{"compound": "HfSSe monolayer on a GaSe monolayer in AbbA CbA stacking, with HfSSe ordered S-Hf-Se from the bottom", "system": "sites lettered from the bottom, anions in capitals, strained to a common lattice", "method": "optB86b-vdW", "remark": "not checked against measurements; sensitive to the choice of valence shells", "stacking energy relative to AbbA BaC [meV per unit cell]": -13.02, "van der Waals gap (distance between facing atomic planes) [angstrom]": 3.080}
{"compound": "AbbA AcB-stacked SnSSe/GaSe heterobilayer with SnSSe on top, ordered S-Sn-Se from the bottom", "system": "sites lettered from the bottom, anions in capitals, strained to a common lattice", "method": "HSE06-D3(BJ) on r2SCAN+rVV10 geometries", "remark": "not checked against measurements; sensitive to the layer spacing, which this method didn't relax", "stacking energy relative to AbbA BaC [meV per unit cell]": 112.58}